Task: estimate the r2SCAN+rVV10 result for the (01$\bar{1}$1) surface plane of trigonal K$_{3}$Sc$_{3}$Te$_{2}$Se$_{4}$ (No. 164).
Answer: surface energy γ 0.57 J/m²

Task: estimate the r2SCAN meta-GGA result for tetragonal Sc$_{5}$Ir$_{3}$ (No. 130).
Answer: V/N 19.3 A^3/atom

Task: estimate the HSE06 hybrid DFT result for monoclinic Y$_{10}$Th$_{5}$H$_{4}$O$_{20}$F$_{6}$ (No. 12).
Answer: formation enthalpy -3.58 eV/atom

Q: What does r2SCAN meta-GGA give for cubic TaW$_{7}$ (No. 229)?
A: The modulus of rigidity (G) is 144 GPa and the modulus of elasticity is 375 GPa.

Task: estimate the a search for surface states (r2SCAN+rVV10) result for monoclinic ordered AgGaTe$_{1.5}$Se$_{0.5}$ (No. 5) (remark: may differ on a face or cut of like energy).
Answer: calculated band gap narrowing due to unoccupied surface states 0.00 eV, calculated extension of filled surface states into the gap from the valence band edge 0.00 eV and calculated portion of the bandgap spanned by surface states 0.00 eV

When SnTe (cubic, Fm-3m) is measured, the bulk modulus is 43.3 GPa (single crystal, 250 K, from single-crystal elastic constants).
Task: estimate the r2SCAN meta-GGA result for orthorhombic SnTe (No. 62).
Answer: B$_{0}$ 19 GPa

Q: What does r2SCAN meta-GGA give for tetragonal Mg$_{12}$AlB$_{17}$O$_{39}$ (No. 82)?
A: The net spin moment is 0.00 Bohr magnetons per atom.

Q: What does HSE06 hybrid DFT give for tetragonal Cu$_{2}$ZnHfS$_{4}$ (No. 121)?
A: The calculated E$_{g}$ is 2.39 eV.

Q: What does DD-RSH-CAM, as a correction to r2SCAN give for the (010) surface of Al2Se3 (Cc)?
A: The DD-RSH-CAM ionization potential of the most stable surface is 6.59 eV and the DD-RSH-CAM electron affinity is 3.01 eV.

Q: What does r2SCAN+U+rVV10 give for a neutral Mo monovacancy (V$_\text{Mo}$) in orthorhombic MnMoTeO$_{6}$ (No. 18)?
A: The M$_{tot}$(with vacancy) − M$_{tot}$(pristine) is 0.00 μ_B.

Q: What does r2SCAN meta-GGA give for tetragonal Mn$_{5}$Ga$_{2}$Al (No. 139)?
A: The max. atomic moment is 3.81 μ_B, the μ$_{0M}$ is 0.00 T, the absolute value of the spin polarization at E$_{F}$ is 0.00 % and the energetic preference for ferromagnetism over the lowest-lying alternative ordering is -67 meV per magnetic atom.

Q: What does r2SCAN+rVV10 give for the (11$\bar{1}$) surface plane of monoclinic ScAsO$_{4}$ (No. 14)?
A: The IE (semilocal DFT) is 7.07 eV and the electron affinity (semilocal DFT) is 4.36 eV.